1. cubic ZrBa6Se2S6 [Fm-3m, no. 225]: revTPSS (remark: doubtful: it includes the strain energy of another functional's geometry) Ba6ZrS8–Ba6ZrSe8 mixing energy (Fm-3m endmembers as reference) 14.97 meV/atom
2. tetragonal ZrBa6Se6S2 [I4/mmm, no. 139]: revTPSS (remark: doubtful: it includes the strain energy of another functional's geometry) Ba6ZrS8–Ba6ZrSe8 mixing energy (Fm-3m endmembers as reference) 8.269 meV/atom